Relaxed structures from a DFT study of an ordered monolayer of the carboxylic acid C13H10O2 (R-COOH → RCOO* + ½ H2, R = biphenyl-4-yl) on bare Ag(111)

They can include metastable forms, forms that only their symmetry keeps from distorting, and reference structures, such as a clean host or a free molecule. Many lattices were held, and may come from another functional. Learned potentials proposed many of the starting structures, and made any amorphous part.

A slab (24 Ag, 26 C, 18 H and 4 O atoms), relaxed in rev-vdW-DF2 with the first 12 atoms held:
72
Lattice="-1.4413 7.4891 0 -5.7651 0 0 0 0 36" pbc="T T F"
Ag -5.765 1.664 1
Ag -2.882 1.664 1
Ag -4.324 4.161 1
Ag -1.441 4.161 1
Ag -5.765 6.657 1
Ag -2.882 6.657 1
Ag -4.324 0.832 3.354
Ag -1.441 0.832 3.354
Ag -5.765 3.329 3.354
Ag -2.883 3.329 3.354
Ag -4.324 5.825 3.354
Ag -1.441 5.825 3.354
Ag -5.732 0.024 5.709
Ag -2.838 0.032 5.728
Ag -4.302 2.535 5.72
Ag -1.425 2.534 5.737
Ag -5.735 5.037 5.741
Ag -2.866 5.023 5.7
Ag -5.778 1.697 8.02
Ag -2.863 1.7 8.078
Ag -4.311 4.181 8.064
Ag -1.41 4.183 8.05
Ag -5.698 6.695 8.068
Ag -2.825 6.673 8.053
O -3.664 0.46 10.027
O -2.062 5.429 9.986
O -5.719 1.419 10.219
O -4.019 4.31 10.291
C -4.647 0.949 10.711
C -2.954 4.85 10.723
H -6.457 5.586 12.049
H -2.525 0.125 12.195
C -4.514 0.957 12.197
C -2.701 4.816 12.193
H -0.711 1.803 12.496
H -4.646 3.999 12.632
C -1.474 5.238 12.727
C -3.342 0.5 12.816
C -5.575 1.426 12.986
C -3.706 4.356 13.056
C -1.266 5.216 14.104
C -3.233 0.515 14.205
C -5.467 1.424 14.371
C -3.497 4.349 14.428
H -6.082 5.576 14.509
H -2.323 0.133 14.676
C -4.295 0.974 15.005
H -0.526 1.815 14.975
C -2.28 4.788 14.979
H -4.274 3.964 15.091
H -5.871 3.94 16.389
C -2.093 4.791 16.447
C -4.186 0.994 16.48
H -2.182 1.807 16.497
H -0.405 0.199 16.82
H -4.045 5.639 16.864
C -0.902 4.327 17.029
C -3.012 1.442 17.107
C -5.259 0.578 17.287
C -3.12 5.244 17.295
C -6.507 4.303 18.414
C -2.911 1.474 18.497
C -5.154 0.6 18.677
C -2.955 5.234 18.68
H -5.581 3.909 18.84
H -1.998 1.852 18.959
C -1.769 4.758 19.244
H -0.226 0.247 19.282
C -3.982 1.05 19.288
H -3.759 5.612 19.317
H -1.645 4.744 20.33
H -3.902 1.072 20.378

A slab (24 Ag, 26 C, 18 H and 4 O atoms), relaxed in rev-vdW-DF2 with the first 12 atoms held:
72
Lattice="-1.4413 7.4891 0 -5.7651 0 0 0 0 36" pbc="T T F"
Ag -5.765 1.664 1
Ag -2.882 1.664 1
Ag -4.324 4.161 1
Ag -1.441 4.161 1
Ag -5.765 6.657 1
Ag -2.882 6.657 1
Ag -4.324 0.832 3.354
Ag -1.441 0.832 3.354
Ag -5.765 3.329 3.354
Ag -2.883 3.329 3.354
Ag -4.324 5.825 3.354
Ag -1.441 5.825 3.354
Ag -5.749 0.038 5.715
Ag -2.855 0.027 5.706
Ag -1.419 2.529 5.714
Ag -5.729 5.014 5.716
Ag -2.87 5.033 5.722
Ag -4.306 2.538 5.76
Ag -2.886 1.691 8.037
Ag -1.409 4.15 8
Ag -5.751 6.684 8.011
Ag -5.74 1.683 8.089
Ag -4.309 4.196 8.134
Ag -2.886 6.708 8.065
O -1.912 5.411 9.857
O -2.382 0.703 10.055
O -0.358 1.715 10.304
O -3.884 4.41 10.384
C -2.783 4.947 10.705
C -1.458 1.263 10.759
H -6.211 5.851 11.712
H -3.718 0.628 12.12
C -2.418 5.089 12.139
C -1.709 1.399 12.227
C -1.161 5.596 12.497
H -5.546 2.274 12.612
C -2.94 1.019 12.78
H -4.288 4.313 12.871
C -0.719 1.937 13.06
C -3.317 4.727 13.151
C -6.59 5.751 13.835
C -3.162 1.152 14.148
H -5.596 6.13 14.068
C -0.941 2.047 14.428
C -2.977 4.901 14.488
H -4.128 0.856 14.567
C -1.723 5.423 14.869
C -2.159 1.642 15.002
H -5.945 2.501 15.065
H -3.706 4.611 15.247
H -5.132 6.427 15.913
H -4.392 2.516 16.285
C -1.347 5.601 16.295
C -2.38 1.751 16.461
C -5.859 6.129 16.669
H -0.427 0.984 17.003
C -3.602 2.215 16.976
H -3.218 4.857 17.106
C -2.234 5.262 17.334
C -1.371 1.393 17.373
C -5.516 6.308 18.009
C -3.808 2.343 18.348
H -4.545 6.741 18.256
C -1.581 1.506 18.748
H -4.76 2.737 18.715
C -1.889 5.427 18.673
C -6.409 5.954 19.021
C -2.796 1.987 19.242
H -0.79 1.196 19.436
H -2.606 5.145 19.447
H -6.137 6.097 20.07
H -2.954 2.082 20.319

A slab (24 Ag, 26 C, 18 H and 4 O atoms), relaxed in rev-vdW-DF2 with the first 12 atoms held:
72
Lattice="-8.6477 0 0 0 -4.9927 0 0 0 36" pbc="T T F"
Ag -5.765 -3.328 1
Ag -2.882 -3.328 1
Ag 0 -3.328 1
Ag -7.206 -0.832 1
Ag -4.324 -0.832 1
Ag -1.441 -0.832 1
Ag -7.206 -4.161 3.354
Ag -4.324 -4.161 3.354
Ag -1.441 -4.161 3.354
Ag -5.765 -1.664 3.354
Ag -2.883 -1.664 3.354
Ag 0 -1.664 3.354
Ag -0.004 -4.991 5.729
Ag -7.208 -2.508 5.729
Ag -4.324 -2.495 5.728
Ag -1.452 -2.524 5.726
Ag -5.768 -0.012 5.73
Ag -2.877 -0.027 5.727
Ag -5.78 -3.311 8.033
Ag -7.194 -0.815 8.035
Ag -2.879 -3.378 8.057
Ag -0.01 -3.371 8.095
Ag -4.315 -0.875 8.096
Ag -1.446 -0.884 8.057
O -3.647 -4.625 10.031
O -0.683 -2.125 10.033
O -5.426 -3.221 10.233
O -7.545 -0.731 10.236
C -4.504 -3.945 10.72
C -8.47 -1.451 10.722
C -4.401 -4.005 12.208
H -1.294 -3.183 12.24
C -8.573 -1.512 12.21
H -3.038 -0.689 12.239
H -7.224 -4.843 12.478
H -5.742 -2.337 12.476
C -3.612 -4.974 12.844
C -0.718 -2.478 12.846
C -5.132 -3.09 12.979
C -7.838 -0.6 12.982
C -0.748 -2.547 14.239
C -3.582 -0.05 14.237
C -5.074 -3.145 14.368
C -7.897 -0.655 14.37
H -1.351 -3.319 14.727
H -2.981 -0.823 14.725
H -7.327 -4.927 14.962
C -4.311 -4.129 15.016
H -5.642 -2.421 14.959
C -0.016 -1.637 15.018
C -4.294 -4.19 16.504
C -0.032 -1.699 16.506
H -7.354 -3.407 16.626
H -5.619 -0.906 16.629
H -1.345 -4.984 16.735
H -2.979 -2.484 16.73
C -3.559 -3.254 17.247
C -7.937 -2.673 17.189
C -5.037 -0.17 17.19
C -0.765 -0.763 17.251
C -3.56 -3.295 18.643
C -7.923 -2.709 18.585
C -0.764 -0.807 18.646
C -5.051 -0.203 18.586
H -7.331 -3.474 19.093
H -5.644 -0.966 19.096
H -2.976 -2.558 19.199
H -1.347 -0.071 19.204
C -4.31 -4.263 19.315
C -0.016 -1.779 19.316
H -4.316 -4.29 20.408
H -0.011 -1.81 20.409

A slab (28 Ag, 26 C, 18 H and 4 O atoms), relaxed in rev-vdW-DF2 with the first 14 atoms held:
76
Lattice="-5.7651 -4.9927 0 1.4413 -7.4891 0 0 0 36" pbc="T T F"
Ag -4.324 -10.818 1
Ag -2.882 -8.321 1
Ag 0 -8.321 1
Ag -4.324 -5.825 1
Ag -1.441 -5.825 1
Ag -2.882 -3.328 1
Ag 0 -3.328 1
Ag -4.324 -9.153 3.354
Ag -1.441 -9.153 3.354
Ag -2.883 -6.657 3.354
Ag 0 -6.657 3.354
Ag -4.324 -4.161 3.354
Ag -1.441 -4.161 3.354
Ag 0 -1.664 3.354
Ag -2.922 -9.967 5.714
Ag -4.344 -7.47 5.715
Ag -1.457 -7.47 5.71
Ag 1.42 -7.469 5.71
Ag -2.92 -4.992 5.719
Ag -0.032 -5 5.736
Ag -1.471 -2.482 5.686
Ag -2.916 -8.294 8.03
Ag -0.062 -8.322 8.021
Ag -2.905 -3.303 8.023
Ag -0.036 -3.316 8.023
Ag -4.344 -10.774 8.08
Ag -4.362 -5.78 8.074
Ag -1.473 -5.786 8.091
O -0.073 -0.896 9.945
O -2.508 -8.023 10.197
O -2.303 -5.757 10.201
O -4.422 -11.135 10.31
C 1.162 -7.341 10.687
C -2.589 -6.876 10.757
H -0.828 -2.241 11.849
C 0.648 -7.584 12.063
H -3.329 -8.988 12.231
C -3.08 -6.852 12.165
H -2.975 -4.707 12.359
H 0.534 -5.486 12.536
C -1.04 -1.4 12.514
C -3.437 -8.055 12.79
C 0.379 -6.5 12.911
C -3.223 -5.645 12.864
C -1.535 -1.613 13.795
C -3.909 -8.05 14.097
H -1.698 -2.638 14.14
C -0.108 -6.721 14.193
C -3.691 -5.649 14.174
H -4.157 -8.999 14.579
C -0.351 -8.025 14.664
H -3.836 -4.699 14.695
C -4.033 -6.851 14.822
H -0.358 -5.867 14.828
H -2.036 -9.992 15.493
C -0.881 -8.243 16.025
H -0.055 -3.565 15.978
C -4.497 -6.861 16.224
C -1.747 -9.316 16.302
C 0.356 -2.837 16.683
H -3.287 -5.17 16.825
H 0.157 -6.556 16.9
C -0.549 -7.372 17.077
C -4.023 -5.912 17.146
C -2.282 -9.497 17.576
H -2.977 -10.321 17.759
C -0.063 -2.859 18.011
H -0.791 -3.606 18.336
C -1.077 -7.558 18.353
C -4.441 -5.934 18.476
C -1.952 -8.615 18.608
C -5.344 -6.904 18.915
H -0.798 -6.871 19.157
H -4.047 -5.194 19.178
H -2.384 -8.746 19.603
H 0.087 -1.922 19.955

A slab (28 Ag, 26 C, 18 H and 4 O atoms), relaxed in rev-vdW-DF2 with the first 14 atoms held:
76
Lattice="-5.7651 -4.9927 0 1.4413 -7.4891 0 0 0 36" pbc="T T F"
Ag -4.324 -10.818 1
Ag -2.882 -8.321 1
Ag 0 -8.321 1
Ag -4.324 -5.825 1
Ag -1.441 -5.825 1
Ag -2.882 -3.328 1
Ag 0 -3.328 1
Ag -4.324 -9.153 3.354
Ag -1.441 -9.153 3.354
Ag -2.883 -6.657 3.354
Ag 0 -6.657 3.354
Ag -4.324 -4.161 3.354
Ag -1.441 -4.161 3.354
Ag 0 -1.664 3.354
Ag -2.924 -9.958 5.72
Ag -4.338 -7.466 5.725
Ag -1.453 -7.477 5.724
Ag 1.433 -7.475 5.718
Ag -2.923 -4.983 5.709
Ag -0.032 -4.995 5.717
Ag -1.465 -2.476 5.688
Ag -0.033 -8.316 8.047
Ag -2.903 -3.286 8.014
Ag -0.03 -3.314 8.018
Ag -4.352 -10.781 8.052
Ag -2.908 -8.299 8.074
Ag -4.35 -5.792 8.108
Ag -1.463 -5.78 8.051
O -0.241 -0.847 10.041
O -2.629 -5.731 10.054
O -4.55 -11.065 10.256
O -2.656 -7.994 10.278
C 1.172 -7.249 10.737
C -2.649 -6.814 10.755
C 1.078 -7.38 12.219
C -2.673 -6.67 12.239
H -2.677 -4.514 12.201
H -0.35 -2.048 12.209
H -4.728 -10.241 12.518
H -2.671 -8.797 12.569
C -2.682 -5.402 12.839
C -0.402 -1.152 12.832
C -2.695 -7.816 13.048
C 1.026 -6.224 13.01
C -2.716 -5.286 14.224
C -0.488 -1.249 14.217
C -2.736 -7.693 14.431
C 0.944 -6.328 14.393
H -2.754 -4.292 14.681
H -0.49 -2.236 14.69
C 0.906 -7.585 15.022
C -2.747 -6.428 15.046
H 0.871 -5.42 15
H -2.726 -8.593 15.054
C 0.802 -7.676 16.493
C -2.783 -6.312 16.518
H -2.013 -1.859 16.473
H -1.395 -4.653 16.599
H -4.177 -7.945 16.79
H -3.612 -11.02 16.866
C -0.006 -8.653 17.1
C -2.029 -5.328 17.181
C -4.274 -11.764 17.319
C -3.559 -7.193 17.291
C -0.134 -8.71 18.487
C -2.044 -5.237 18.572
C -4.394 -11.829 18.705
C -3.581 -7.094 18.68
H -2.233 -1.97 18.938
H -1.429 -4.481 19.069
H -3.835 -11.126 19.329
H -4.21 -7.775 19.261
C 0.553 -7.802 19.294
C -2.821 -6.118 19.327
H 0.45 -7.845 20.382
H -2.835 -6.043 20.417

A slab (28 Ag, 26 C, 18 H and 4 O atoms), relaxed in rev-vdW-DF2 with the first 14 atoms held:
76
Lattice="-5.7651 -4.9927 0 1.4413 -7.4891 0 0 0 36" pbc="T T F"
Ag -4.324 -10.818 1
Ag -2.882 -8.321 1
Ag 0 -8.321 1
Ag -4.324 -5.825 1
Ag -1.441 -5.825 1
Ag -2.882 -3.328 1
Ag 0 -3.328 1
Ag -4.324 -9.153 3.354
Ag -1.441 -9.153 3.354
Ag -2.883 -6.657 3.354
Ag 0 -6.657 3.354
Ag -4.324 -4.161 3.354
Ag -1.441 -4.161 3.354
Ag 0 -1.664 3.354
Ag -2.923 -9.954 5.735
Ag -4.348 -7.462 5.721
Ag -1.463 -7.483 5.711
Ag 1.425 -7.483 5.717
Ag -2.922 -4.988 5.702
Ag -0.02 -5.002 5.717
Ag -1.469 -2.489 5.683
Ag -0.053 -8.348 8.001
Ag -1.475 -5.795 8.012
Ag -2.922 -3.315 8.019
Ag -0.042 -3.333 8.019
Ag -4.361 -10.814 8.093
Ag -2.934 -8.317 8.097
Ag -4.366 -5.818 8.11
O -3.877 -11.935 10.105
O -3.373 -7.274 10.13
O 0.161 -8.421 10.2
O -1.678 -5.758 10.211
C 1.034 -7.667 10.742
C -2.544 -6.517 10.757
C 1.061 -7.639 12.232
C -2.595 -6.508 12.248
H -3.283 -11.014 12.35
H -4.013 -8.126 12.379
H -1.185 -4.886 12.412
H -1.798 -1.762 12.408
C -3.911 -11.703 12.921
C -3.398 -7.421 12.945
C -1.82 -5.583 12.964
C -1.172 -1.054 12.956
C -3.925 -11.673 14.312
C -3.412 -7.416 14.337
C -1.166 -1.033 14.344
C -1.852 -5.571 14.353
H -3.29 -10.957 14.843
H -4.057 -8.12 14.873
H -1.225 -4.862 14.902
H -1.805 -1.726 14.899
C 1.054 -7.585 15.047
C -2.642 -6.491 15.065
C 1.036 -7.558 16.524
C -2.653 -6.485 16.542
H -2.605 -8.64 16.727
H 0.983 -5.399 16.664
H -2.703 -4.328 16.708
H -0.36 -2.222 16.735
C 1.012 -6.34 17.223
C -2.645 -7.689 17.266
C -2.665 -5.274 17.256
C -0.408 -1.265 17.263
C 0.979 -6.318 18.616
C -2.672 -5.268 18.649
C -2.641 -7.682 18.66
C -0.429 -1.243 18.656
H 0.935 -5.359 19.14
H -2.608 -8.63 19.205
H -2.703 -4.315 19.185
H -0.408 -2.184 19.211
C 0.982 -7.513 19.338
C -2.656 -6.472 19.357
H 0.959 -7.496 20.43
H -2.656 -6.467 20.449

A slab (16 Ag, 13 C, 9 H and 2 O atoms), relaxed in rev-vdW-DF2 with the first 8 atoms held:
40
Lattice="2.8826 4.9927 0 -2.8826 4.9927 0 0 0 36" pbc="T T F"
Ag 0 1.664 1
Ag -1.441 4.161 1
Ag 1.441 4.161 1
Ag 0 6.657 1
Ag 0 3.329 3.354
Ag -1.441 5.825 3.354
Ag 1.441 5.825 3.354
Ag 0 8.321 3.354
Ag 0.014 4.999 5.719
Ag 2.87 4.993 5.678
Ag -1.434 7.489 5.703
Ag 1.427 7.489 5.685
Ag -0.025 1.68 7.996
Ag -1.43 4.188 7.97
Ag 1.42 4.137 8.085
Ag -0.023 6.636 8.069
O -0.062 9.247 9.949
O 0.353 7.035 10.278
C 0.479 8.26 10.594
H -1.816 5.746 11.482
C -1.518 3.627 11.739
C -1.316 4.974 12.067
H 1.891 6.578 12.193
C -0.834 2.633 12.458
C -0.453 5.319 13.098
H -0.275 6.373 13.316
C 0.029 2.986 13.494
C 0.24 4.338 13.825
H 0.525 2.201 14.072
H -0.158 8.333 14.334
C 1.17 4.734 14.904
C -0.464 9.1 15.05
H -0.138 6.26 15.708
C 0.833 5.767 15.798
H -1.491 4.011 16.136
C -2.466 4.496 16.058
C 1.71 6.148 16.813
C 0.066 0.523 16.946
H 1.421 6.943 17.505
H -2.124 5.821 17.734

A slab (16 Ag, 13 C, 9 H and 2 O atoms), relaxed in rev-vdW-DF2 with the first 8 atoms held:
40
Lattice="-5.7651 0 0 0 -4.9927 0 0 0 36" pbc="T T F"
Ag -2.882 -3.328 1
Ag 0 -3.328 1
Ag -4.324 -0.832 1
Ag -1.441 -0.832 1
Ag -4.324 -4.161 3.354
Ag -1.441 -4.161 3.354
Ag -2.883 -1.664 3.354
Ag 0 -1.664 3.354
Ag -2.893 -4.987 5.724
Ag -4.325 -2.467 5.717
Ag -1.442 -2.477 5.697
Ag -0.01 -0.005 5.759
Ag -5.749 -3.306 8.027
Ag -2.872 -3.336 7.988
Ag -4.35 -0.787 8.136
Ag -1.452 -0.784 8.09
O -2.008 -2.021 9.948
O -4.153 -1.377 10.346
C -3.114 -2.051 10.624
H -1.191 -3.821 11.324
C -3.15 -3.023 11.755
C -2.068 -3.887 11.973
H -5.13 -2.473 12.398
C -4.28 -3.138 12.575
C -2.114 -4.834 12.987
H -1.252 -0.501 13.103
C -4.315 -4.081 13.596
C -3.231 -4.95 13.839
H -5.209 -4.124 14.221
H -1.305 -1.813 14.505
C -3.251 -0.944 14.947
C -2.174 -1.826 15.165
H -5.204 -0.376 15.715
C -4.345 -1.038 15.83
C -2.193 -2.755 16.203
H -1.347 -3.436 16.329
C -4.365 -1.967 16.869
C -3.289 -2.835 17.063
H -5.234 -2.011 17.531
H -3.308 -3.574 17.868

A slab (16 Ag, 13 C, 9 H and 2 O atoms), relaxed in rev-vdW-DF2 with the first 8 atoms held:
40
Lattice="2.8826 4.9927 0 -2.8826 4.9927 0 0 0 36" pbc="T T F"
Ag 0 1.664 1
Ag -1.441 4.161 1
Ag 1.441 4.161 1
Ag 0 6.657 1
Ag 0 3.329 3.354
Ag -1.441 5.825 3.354
Ag 1.441 5.825 3.354
Ag 0 8.321 3.354
Ag 0.005 0.011 5.698
Ag -1.436 2.49 5.713
Ag -0.008 5.006 5.686
Ag -1.436 7.485 5.681
Ag -1.445 4.152 8.019
Ag 1.441 4.191 7.956
Ag 0.033 1.626 8.076
Ag 0.021 6.633 8.062
O 0.59 2.876 9.955
O -0.121 7.263 10.256
C -1.159 7.925 10.578
H -0.179 4.657 11.402
C 1.815 3.901 11.71
C 0.728 4.736 12.001
H -1.92 3.381 12.221
C 0.118 9.026 12.452
C 0.822 5.679 13.016
H -0.019 6.349 13.203
C -2.678 4.977 13.472
C 2.001 5.824 13.765
H -1.765 5.039 14.071
H 1.198 2.509 14.292
C -0.792 1.85 14.833
C 0.367 2.629 14.991
H 0.105 6.466 15.609
C 1.011 7.068 15.707
C 0.446 3.596 15.992
H 1.348 4.205 16.08
C 1.096 8.028 16.715
C -0.628 3.803 16.86
H 0.251 8.174 17.392
H -0.565 4.563 17.643
